DFT results

* NiPdGeSi in Pm, 1 + 1 superlattice: PBE mean atomic volume 14.4 Å³/atom
* NiVPt in P4/nmm, 1 + 1 superlattice: RPBE average DOS within approximately ±0.4 eV of the Fermi level 1.069 states/eV per atom, DOS spin polarization near EF 31.96 %, highest spin magnetic moment among all atomic sites 0.570 μB
* NiCoTe₄ in #164, superlattice with 1/1 periodicity: PBEsol average DOS within approximately ±0.4 eV of the Fermi level 0.537 states/eV per atom
* TiYC₄ in #47: PBEsol mean atomic volume 9.3 Å³/atom
* In4AsPSb2 in P-42m, 1 + 1 superlattice: PBEsol calculated electronic band gap 0.00 eV
* NiMnCd₂S₄ in #156, superlattice with 1/1 periodicity: PBE crystallographic density Dx 4.323 g/cc, mean nearest-neighbour distance 2.388 Å, a-axis lattice constant 3.982 Å, c 13.06 Å, mean Ni–neighbor distance (4 nearest neighbors) 2.322 Å, mean Mn–neighbor distance (4 nearest neighbors) 2.418 Å
* TiSe₂ (titanium(IV) selenide), isolated sheet, 2L, θ = 0°, Se aligned over a deeper Se atom: optB88-vdW work function 5.60 eV
* NbTiHfN₃ in #156: PET-OMAD-S (machine-learned potential) bulk modulus 277 GPa
* NbTaTiHfN₄ in #10, superlattice with 1/1 periodicity: RPBE average DOS within approximately ±0.4 eV of the Fermi level 0.403 states/eV per atom
* SnGeS2Se2 in P3m1, 1 + 1 superlattice: PET-MAD-S 1.6+D3(BJ) (machine-learned potential) bulk modulus 38 GPa
* WTe₂ (tungsten(IV) telluride), isolated sheet, two monolayers stacked with a 180° twist, tellurium over hollow sites: PBE CBM depth below vacuum 3.57 eV
* BiSbSe₃, isolated sheet, 2L, θ = 0°, Se aligned over a deeper Se atom: HSE06 (remark: doubtful) ionization potential (IP) 5.70 eV